Simulation summary

| Formula | Case | Theory | Remark | Result |
|---|---|---|---|---|
| a-SiO2 with 4.1 F atoms/nm² | etch step (*O)SiF3 + HF(g) + NH3(g) → *OH + NH3(g) + SiF4(g) (HF breaking the last Si-O back bond, with NH3 as the proton's relay; once the site has reacted with 1 HF), Si site, reactant r(Si-F) = 1.56, 1.57, 1.57 Å and r(Si-O) = 1.61 Å, rupture of the 1.61 Å bond, A_cell = 1.45 nm² | HSE06-D3(BJ)//r2SCAN+rVV10 | one edge is a state of the slab's back; one patch of a glass that a learned potential made; one site of one small amorphous model; the saddle covers only a later part of the step; the surface is metastable, as it has a lower form | calculated electronic gap of the thin slab model at the TS geometry, counting surface states 7.34 eV |
| (110) surface of germanium with every outermost atom terminated by a single hydrogen atom | etch step (*Ge)(*GeH)2GeH + HF(g) → (*Ge)(*GeH)GeHF + *GeH2 (HF breaking the Ge-Ge chain bond), 1.36 nm² surface cell | HSE06-D3(BJ)//r2SCAN+rVV10 | its k-points omit Γ, so the gap may be too wide | calculated band gap of the thin slab before the reaction step, including surface states 2.47 eV; slab valence band maximum (VBM) including surface states, relative to vacuum, before reaction -5.13 eV; slab conduction band minimum (CBM) including surface states, relative to vacuum, before reaction -2.66 eV; calculated electronic gap of the thin slab model at the TS geometry, counting surface states 2.10 eV; calculated gap between the highest occupied and lowest unoccupied levels of the thin slab with adsorbed products, including surface states 2.44 eV |
| Si(100)-(2×1), with one Cl on each dimer atom | etch step (*Si)2(*SiCl)SiCl + HF(g) → (*Si)2SiClF + *SiHCl (HF breaking the Si-Si dimer bond), 1.18 nm² cell | HSE06-D3(BJ)//r2SCAN+rVV10 | its k-points omit Γ, so the gap may be too wide | calculated band gap of the thin slab before the reaction step, including surface states 1.95 eV; slab valence band maximum (VBM) including surface states, relative to vacuum, before reaction -6.55 eV; slab conduction band minimum (CBM) including surface states, relative to vacuum, before reaction -4.60 eV; calculated electronic gap of the thin slab model at the TS geometry, counting surface states 1.98 eV; calculated gap between the highest occupied and lowest unoccupied levels of the thin slab with adsorbed products, including surface states 1.98 eV |
| β-Si3N4(0001) slab capped with 6.0 NH2/nm² and 6.0 NH/nm² | etch step (*N)2SnF2 + H2O(g) → (*N)SnF2(OH) + *NH (H2O breaking the Sn-N back bond; once the site has reacted with 1 HF; Sn in place of the reacting Si atom; the site also has a dative bond to *NH2), 1.50 nm² surface cell | r2SCAN+rVV10 | - | calculated band gap of the thin slab before the reaction step, including surface states 3.70 eV; calculated gap between the highest occupied and lowest unoccupied levels of the thin slab with adsorbed products, including surface states 3.88 eV |
| H/Si0.5Ge0.5(100)-(2×1) at a coverage of one H on each dimer atom | etch step (*Ge)2(*SiH)GeH + O(g) → (*Ge)2(*SiH)Ge• + OH(g) (O• taking H), 1.22 nm² surface cell | HSE06-D3(BJ)//r2SCAN+rVV10 | its k-points omit Γ, so the gap may be too wide; one random arrangement of the alloy | calculated band gap of the thin slab before the reaction step, including surface states 2.07 eV; slab valence band maximum (VBM) including surface states, relative to vacuum, before reaction -5.25 eV; slab conduction band minimum (CBM) including surface states, relative to vacuum, before reaction -3.18 eV |
| (0001) face of 4H-SiC with every outermost silicon atom terminated by a single OH | etch step (*C)3Si(OH) + H2O(g) + H2O(g) → (*C)2Si(OH)2 + *CH + H2O(g) (H2O breaking the Si-C back bond, with a second H2O as the proton's relay), 0.98 nm² surface cell | r2SCAN+rVV10 | on the hexagonally stacked one of this polytype's two terraces; the saddle covers only a later part of the step | calculated electronic gap of the thin slab model at the TS geometry, counting surface states 2.69 eV |
| a-Si2N2O (1.7 NH2 nm⁻², 3.4 OH nm⁻², 3.4 NH nm⁻²) | etch step (*NH)2(*O)SiF + HCl(g) → (*NH)(*O)SiClF + *NH2 (HCl breaking the Si-N back bond), Si center with initial d(Si–F) = 1.59 Å, d(Si–O) = 1.64 Å and d(Si–N) = 1.69, 1.71 Å, breaking the 1.71 Å bond, cell area 1.18 nm² | HSE06-D3(BJ)//r2SCAN+rVV10 | one patch of a glass that a learned potential made; one site of one small amorphous model; the saddle covers only a later part of the step; the surface is metastable, as it has a lower form | calculated electronic gap of the thin slab model at the TS geometry, counting surface states 5.25 eV |
| GaP(110) (clean surface) | reaction GaCH3(g) → GaCH3* (adsorption of a growth species), 1.25 nm² supercell | HSE06-D3(BJ)//r2SCAN+rVV10 | its k-points omit Γ, so the gap may be too wide | calculated gap of the thin slab with its surface states (before adsorption) 2.34 eV; highest occupied level of the slab (before adsorption, relative to vacuum) -6.03 eV; lowest unoccupied level of the slab (before adsorption, relative to vacuum) -3.69 eV; calculated gap of the thin slab with its surface states (with the molecule adsorbed) 2.28 eV; highest occupied level of the slab (with the molecule adsorbed, relative to vacuum) -5.67 eV; lowest unoccupied level of the slab (with the molecule adsorbed, relative to vacuum) -3.38 eV |
| monolayer MoS2, with one top S in 16 missing | etch step F2(g) → F (on 1 S) + F (on 3 Mo) (F2 breaking its F-F bond), 1.40 nm² surface cell | HSE06-D3(BJ)//r2SCAN+rVV10 | its k-points omit Γ, so the gap may be too wide | calculated band gap of the thin slab before the reaction step, including surface states 1.68 eV; slab valence band maximum (VBM) including surface states, relative to vacuum, before reaction -6.28 eV; slab conduction band minimum (CBM) including surface states, relative to vacuum, before reaction -4.60 eV; calculated gap between the highest occupied and lowest unoccupied levels of the thin slab with adsorbed products, including surface states 1.66 eV |
| H-covered Si(001)-2×1 | neutral Pb atom on Si's site, 2.36 nm² cell | HSE06-D3(BJ)//r2SCAN+rVV10 | its k-points omit Γ, so the gap may be too wide | calculated gap of the thin slab with its surface states (with Pb in the top atomic layer) 1.77 eV; highest occupied level of the slab (with Pb in the top atomic layer, relative to vacuum) -5.25 eV; lowest unoccupied level of the slab (with Pb in the top atomic layer, relative to vacuum) -3.48 eV; calculated gap of the thin slab with its surface states (with Pb in the second atomic layer) 1.77 eV; highest occupied level of the slab (with Pb in the second atomic layer, relative to vacuum) -5.22 eV; lowest unoccupied level of the slab (with Pb in the second atomic layer, relative to vacuum) -3.45 eV |
| bare α-Al2O3(0001) | reaction AlMe3 → AlMe2* + Me* (dissociative adsorption), 1.37 nm² cell | HSE06-D3(BJ)//r2SCAN+rVV10 | the path is probably at a poor site | calculated gap between the highest occupied and lowest unoccupied levels of the thin slab bearing the adsorbed products (surface states included) 5.26 eV |